Simulation summary

When NH$_{4}$⁺-assisted cleavage by F⁻ of the Si–O bond in a SiF$_{3}$-OSi(OH)$_{3}$ cluster representing SiO$_{2}$ in water (reactants plus 3 explicit H2O, preformed etchant complex conc. 1 M, associative mechanism) is calculated with ωB97M-V/C-PCM//B3LYP-D4 (remark: this method missed its lab check), the Gibbs energy of the fourth intermediate relative to the separated reactants (adduct, 25 °C) is -7.0 kJ/mol, the Gibbs energy of the fifth transition state relative to the separated reactants (Si-O breaks, 25 °C) is -7.0 kJ/mol and the Gibbs energy of the product complex relative to the separated reactants (25 °C) is -27.8 kJ/mol.
We ran ωB97M-V/C-PCM//B3LYP-D4 on HF$_{2}$⁻-mediated Si–N bond breaking in the Si(NHSiH$_{3}$)(NH$_{2}$)$_{2}$-NHSiH$_{3}$ cluster model of silicon nitride in water (extra explicit waters: 3, etchant: 1 M, mechanism: associative) (remark: this method missed its lab check) and found that its Gibbs energy of the fourth intermediate relative to the separated reactants (adduct, 25 °C) is 26.7 kJ/mol, its Gibbs energy of the fifth intermediate relative to the separated reactants (adduct, 25 °C) is 26.9 kJ/mol, its Gibbs energy of the fourth transition state relative to the separated reactants (Si-N breaks, 25 °C) is 26.1 kJ/mol and its Gibbs energy of the product complex relative to the separated reactants (25 °C) is -28.2 kJ/mol.
We ran ωB97M-V/C-PCM//B3LYP-D4 on the aqueous oxidation of the Si-H bond of Si(NH2)3-H (a cluster model of hydrogen-rich nitride or polysilazane) by H2O2 (stepwise oxidation mechanism, 3 additional explicit waters, etchant concentration 1 mol/L) (remark: this method missed its lab check) and found that its Gibbs energy of the fourth intermediate relative to the separated reactants (adduct, 25 °C) is -17.2 kJ/mol and its Gibbs energy of the product complex relative to the separated reactants (25 °C) is -445.5 kJ/mol.
When aqueous-phase silicon–nitrogen bond hydrolysis assisted by H$_{2}$SO$_{4}$ in silicon nitride modeled as the Si(NH$_{2}$)$_{2}$(OH)-NHSiH$_{3}$ cluster (reactants plus 3 explicit H2O, preformed etchant complex conc. 1 M, associative mechanism) is calculated with r2SCAN-D4/SMD//B3LYP-D4 (remark: this method missed its lab check), the Gibbs energy of the fourth intermediate relative to the separated reactants (adduct, 25 °C) is -65.5 kJ/mol, the Gibbs energy of the fifth transition state relative to the separated reactants (Si-N breaks, 25 °C) is -43.7 kJ/mol and the Gibbs energy of the product complex relative to the separated reactants (25 °C) is -140.3 kJ/mol.
We ran PBE0-D3(BJ)/SMD//B3LYP-D4 on the aqueous cleavage of the Si-O bond of SiF3-OGe(OH)3 (a cluster model of SiGe's oxide) by H3PO4 (3 further explicit waters, etchant at 1 mol/L, associative path) (remark: this method missed its lab check) and found that its Gibbs energy of the fourth intermediate relative to the separated reactants (adduct, 25 °C) is 30.3 kJ/mol, its Gibbs energy of the fifth transition state relative to the separated reactants (Si-O breaks, 25 °C) is 35.6 kJ/mol and its Gibbs energy of the product complex relative to the separated reactants (25 °C) is 21.0 kJ/mol.
When aqueous-phase Si-N cleavage by HF + HCl in Si(NH$_{2}$)$_{2}$(OH)-NHSiH$_{3}$ (SiN cluster model) (reactants plus 3 explicit H2O, preformed etchant complex conc. 1 M, associative mechanism) is calculated with r2SCAN-D4/SMD//B3LYP-D4 (remark: this method missed its lab check), the Gibbs energy of the fourth intermediate relative to the separated reactants (adduct, 25 °C) is -128.0 kJ/mol, the Gibbs energy of the fifth transition state relative to the separated reactants (Si-N breaks, 25 °C) is -103.2 kJ/mol and the Gibbs energy of the product complex relative to the separated reactants (25 °C) is -141.5 kJ/mol.
When the two-HF pathway for Si–O cleavage in the Si(OH)F$_{2}$-OSiH$_{3}$ model of SiO$_{2}$ in aqueous solution (reactants plus 3 explicit H2O, preformed etchant complex conc. 1 M, associative mechanism) is calculated with r2SCAN-D4/SMD//B3LYP-D4 (remark: this method missed its lab check), the Gibbs energy of the fourth intermediate relative to the separated reactants (adduct, 25 °C) is -0.6 kJ/mol, the Gibbs energy of the fifth intermediate relative to the separated reactants (adduct, 25 °C) is -15.2 kJ/mol, the Gibbs energy of the sixth transition state relative to the separated reactants (Si-O breaks and H transfer, 25 °C) is 14.0 kJ/mol and the Gibbs energy of the product complex relative to the separated reactants (25 °C) is -10.9 kJ/mol.
When the aqueous cleavage of the Si-O bond of Si(OH)3-OB(OH)3⁻ (a cluster model of borosilicate glass) by HF with H3O⁺ (reactants plus 3 explicit H2O, preformed etchant complex conc. 1 M, associative mechanism) is calculated with PBE0-D3(BJ)/SMD//B3LYP-D4 (remark: this method missed its lab check), the Gibbs energy of the fourth intermediate relative to the separated reactants (adduct, 25 °C) is -23.2 kJ/mol, the Gibbs energy of the fifth transition state relative to the separated reactants (Si-O breaks, 25 °C) is -8.4 kJ/mol and the Gibbs energy of the product complex relative to the separated reactants (25 °C) is -47.5 kJ/mol.
When OH⁻-mediated Si–N bond breaking in the Si(NH$_{2}$)$_{2}$F-NH$_{2}$ cluster model of silicon nitride in water (extra explicit waters: 3, etchant: 1 M, mechanism: associative) is calculated with LC-ωPBE-D3(BJ)/SMD//B3LYP-D4 (remark: this method missed its lab check), the Gibbs energy of the fourth intermediate relative to the separated reactants (adduct, 25 °C) is -2.5 kJ/mol and the Gibbs energy of the product complex relative to the separated reactants (25 °C) is -33.8 kJ/mol.
We ran ωB97M-V/SMD//B3LYP-D4 on the aqueous etch step in which H2O, aided by the F⁻ ion, breaks the Si-O bond of the SiO$_{2}$ model cluster SiF$_{3}$-OSiH$_{3}$ (extra explicit waters: 3, etchant: 1 M, mechanism: associative) (remark: this method missed its lab check) and found that its Gibbs energy of the fourth intermediate relative to the separated reactants (adduct, 25 °C) is -16.4 kJ/mol, its Gibbs energy of the fifth intermediate relative to the separated reactants (adduct, 25 °C) is 22.4 kJ/mol, its Gibbs energy of the sixth transition state relative to the separated reactants (Si-O breaks, 25 °C) is 22.8 kJ/mol and its Gibbs energy of the product complex relative to the separated reactants (25 °C) is -10.4 kJ/mol.
We ran LC-ωPBE-D3(BJ)/SMD//B3LYP-D4 on the aqueous cleavage of the Si-N bond of Si(NH2)2F-NHSiH3 (a cluster model of silicon nitride) by NH2OH (by its O) (extra explicit waters: 3, etchant: 1 M, mechanism: associative) (remark: this method missed its lab check) and found that its Gibbs energy of the fourth intermediate relative to the separated reactants (adduct, 25 °C) is 1.5 kJ/mol, its Gibbs energy of the fifth transition state relative to the separated reactants (Si-O forms, 25 °C) is 34.7 kJ/mol, its Gibbs energy of the fifth intermediate relative to the separated reactants (adduct, 25 °C) is -43.7 kJ/mol, its Gibbs energy of the sixth intermediate relative to the separated reactants (adduct, 25 °C) is 9.6 kJ/mol, its Gibbs energy of the seventh intermediate relative to the separated reactants (adduct, 25 °C) is 2.7 kJ/mol and its Gibbs energy of the eighth transition state relative to the separated reactants (Si-N breaks, 25 °C) is 8.6 kJ/mol.
We ran LC-ωPBE-D3(BJ)/SMD//B3LYP-D4 on the Si-N bond-breaking reaction in wet etching of silicon nitride by aqueous H$_{3}$PO$_{4}$ plus H$_{3}$O⁺ (cluster model Si(NH$_{2}$)$_{3}$-N(SiH$_{3}$)$_{2}$) (reactants plus 3 explicit H2O, preformed etchant complex conc. 1 M, associative mechanism) (remark: this method missed its lab check) and found that its Gibbs energy of the fourth intermediate relative to the separated reactants (adduct, 25 °C) is -156.4 kJ/mol, its Gibbs energy of the fifth transition state relative to the separated reactants (3 H transfers, 25 °C) is -104.2 kJ/mol, its Gibbs energy of the fifth intermediate relative to the separated reactants (adduct, 25 °C) is -132.1 kJ/mol, its Gibbs energy of the sixth transition state relative to the separated reactants (Si-N breaks, 25 °C) is -103.8 kJ/mol and its Gibbs energy of the product complex relative to the separated reactants (25 °C) is -127.9 kJ/mol.
We ran ωB97M-V/SMD//B3LYP-D4 on aqueous Ge-O scission with HF as the etching species (Ge(OH)$_{2}$F-OSiH$_{3}$ cluster for SiGe oxide) (extra explicit waters: 3, etchant: 1 M, mechanism: associative) (remark: this method missed its lab check) and found that its Gibbs energy of the fourth intermediate relative to the separated reactants (adduct, 25 °C) is 22.0 kJ/mol, its Gibbs energy of the fifth transition state relative to the separated reactants (Ge-O breaks, 25 °C) is 25.1 kJ/mol and its Gibbs energy of the product complex relative to the separated reactants (25 °C) is 11.4 kJ/mol.
We ran ωB97M-V/C-PCM//B3LYP-D4 on the aqueous cleavage of the Si-N bond of SiF3-N(SiH3)2 (a cluster model of silicon nitride) by water (helped by F⁻) (3 further explicit waters, etchant at 1 mol/L, associative path) (remark: this method missed its lab check) and found that its Gibbs energy of the fourth intermediate relative to the separated reactants (adduct, 25 °C) is -24.4 kJ/mol, its Gibbs energy of the fifth intermediate relative to the separated reactants (adduct, 25 °C) is 16.0 kJ/mol and its Gibbs energy of the product complex relative to the separated reactants (25 °C) is -36.5 kJ/mol.
When the aqueous cleavage of the Si-N bond of SiH(NH2)2-NHSiH3 (a cluster model of hydrogen-rich nitride or polysilazane) by HF (3 further explicit waters, etchant at 1 mol/L, associative path) is calculated with ωB97M-V/SMD//B3LYP-D4 (remark: this method missed its lab check), the Gibbs energy of the fourth intermediate relative to the separated reactants (adduct, 25 °C) is -25.1 kJ/mol, the Gibbs energy of the fifth transition state relative to the separated reactants (Si-N breaks and H transfer, 25 °C) is -13.7 kJ/mol and the Gibbs energy of the product complex relative to the separated reactants (25 °C) is -95.3 kJ/mol.
We ran PBE0-D3(BJ)/SMD//B3LYP-D4 on the silicon nitride wet-etch step in which H2O cleaves the Si-N bond of the model cluster Si(NH$_{2}$)$_{2}$F-NHSiH$_{3}$ in aqueous solution (in neat water with 4 additional explicit waters, associative route) (remark: this method missed its lab check) and found that its Gibbs energy of the fourth intermediate relative to the separated reactants (adduct, 25 °C) is 25.2 kJ/mol, its Gibbs energy of the fifth intermediate relative to the separated reactants (adduct, 25 °C) is 9.4 kJ/mol, its Gibbs energy of the sixth transition state relative to the separated reactants (Si-N breaks, 25 °C) is 21.3 kJ/mol and its Gibbs energy of the product complex relative to the separated reactants (25 °C) is -57.3 kJ/mol.
We ran ωB97M-V/C-PCM//B3LYP-D4 on the bond-cleaving attack of water, assisted by H$_{3}$PO$_{4}$, on the Si–O bond of the SiON cluster model Si(NH$_{2}$)$_{2}$(OH)-OSiH$_{3}$ in the aqueous phase (extra explicit waters: 3, etchant: 1 M, mechanism: associative) (remark: this method missed its lab check) and found that its Gibbs energy of the fourth intermediate relative to the separated reactants (adduct, 25 °C) is -36.1 kJ/mol, its Gibbs energy of the fifth transition state relative to the separated reactants (Si-O breaks, 25 °C) is -15.2 kJ/mol, its Gibbs energy of the fifth intermediate relative to the separated reactants (adduct, 25 °C) is -41.1 kJ/mol, its Gibbs energy of the sixth transition state relative to the separated reactants (Si-O forms, 25 °C) is -0.2 kJ/mol, its Gibbs energy of the sixth intermediate relative to the separated reactants (adduct, 25 °C) is -33.6 kJ/mol and its Gibbs energy of the seventh intermediate relative to the separated reactants (adduct, 25 °C) is -22.2 kJ/mol.
When water attack on cluster-modeled GeO$_{2}$ (Ge(OH)F$_{2}$-OGe(OH)$_{3}$) with Ge-O bond rupture in aqueous solution (in neat water with 3 additional explicit waters, associative route) is calculated with r2SCAN-D4/SMD//B3LYP-D4 (remark: this method missed its lab check), the Gibbs energy of the fourth intermediate relative to the separated reactants (adduct, 25 °C) is -5.8 kJ/mol, the Gibbs energy of the fifth transition state relative to the separated reactants (Ge-O breaks, 25 °C) is -2.8 kJ/mol and the Gibbs energy of the product complex relative to the separated reactants (25 °C) is -18.5 kJ/mol.
We ran ωB97M-V/C-PCM//B3LYP-D4 on NH$_{3}$-mediated Si–N bond cleavage in the Si(NH$_{2}$)$_{2}$F-NHSiH$_{3}$ cluster model of SiN_x in water (extra explicit waters: 3, etchant: 1 M, mechanism: associative) (remark: this method missed its lab check) and found that its Gibbs energy of the fourth intermediate relative to the separated reactants (adduct, 25 °C) is 84.2 kJ/mol, its Gibbs energy of the fifth transition state relative to the separated reactants (H transfer, 25 °C) is 81.6 kJ/mol, its Gibbs energy of the fifth intermediate relative to the separated reactants (adduct, 25 °C) is 74.9 kJ/mol, its Gibbs energy of the sixth transition state relative to the separated reactants (Si-N breaks, 25 °C) is 81.8 kJ/mol and its Gibbs energy of the product complex relative to the separated reactants (25 °C) is 7.6 kJ/mol.
When the wet-etch step in which aqueous HF and H$_{3}$O⁺ together break the Si-N bond of SiH$_{2}$(NH$_{2}$)-NHSiH$_{3}$ (a cluster representing high-hydrogen-content nitride or polysilazane) (reactants plus 3 explicit H2O, preformed etchant complex conc. 1 M, associative mechanism) is calculated with ωB97M-V/C-PCM//B3LYP-D4 (remark: this method missed its lab check), the Gibbs energy of the fourth intermediate relative to the separated reactants (adduct, 25 °C) is -88.5 kJ/mol and the Gibbs energy of the product complex relative to the separated reactants (25 °C) is -120.6 kJ/mol.
When the aqueous cleavage of the Si-O bond of SiF3-OSi(OH)3 (a cluster model of SiO2) by HF with H3PO4 (3 further explicit waters, etchant at 1 mol/L, its parts already together, associative path) is calculated with ωB97M-V/SMD//B3LYP-D4 (remark: this method missed its lab check), the Gibbs energy of the fourth intermediate relative to the separated reactants (adduct, 25 °C) is 23.2 kJ/mol, the Gibbs energy of the fifth transition state relative to the separated reactants (Si-O breaks, 25 °C) is 28.7 kJ/mol and the Gibbs energy of the product complex relative to the separated reactants (25 °C) is 15.4 kJ/mol.
When the aqueous cleavage of the Si-N bond of Si(NH2)2(OH)-NHSiH3 (a cluster model of silicon nitride) by water (3 further explicit waters, in pure water, associative path) is calculated with DLPNO-CCSD(T)/CBS//B3LYP-D4 plus ωB97M-V/SMD solvation (remark: this method missed its lab check), the Gibbs energy of the fourth intermediate relative to the separated reactants (adduct, 25 °C) is 19.9 kJ/mol, the Gibbs energy of the fifth transition state relative to the separated reactants (Si-N breaks, 25 °C) is 26.0 kJ/mol and the Gibbs energy of the product complex relative to the separated reactants (25 °C) is -34.4 kJ/mol.
We ran r2SCAN-D4/SMD//B3LYP-D4 on aqueous-phase Si–N bond cleavage by H2O, aided by ethylenediamine, in the SiN_x model cluster SiF$_{3}$-N(SiH$_{3}$)$_{2}$ (extra explicit waters: 3, etchant: 1 M, mechanism: associative) (remark: this method missed its lab check) and found that its Gibbs energy of the fourth intermediate relative to the separated reactants (adduct, 25 °C) is -35.6 kJ/mol, its Gibbs energy of the fifth transition state relative to the separated reactants (Si-N breaks, 25 °C) is -32.8 kJ/mol and its Gibbs energy of the product complex relative to the separated reactants (25 °C) is -86.2 kJ/mol.